Formula	Space group	Theory	Calculated band gap [eV]
O9 Pb2 Sr1 Zr3	#38	HSE06@PBE	4.5